With HSE06 (on a learned potential's structures, which DFT didn't relax again where its forces were small, with any size correction from that potential's own relaxations, and in HSE06's lattice), we obtain for Fe2WO6 [P4_2/mnm] (ion: O, by: vacancy, directions: 1) a V_O hopping barrier E_mig for the easiest percolating pathway at the HSE06 level of 1.23 eV.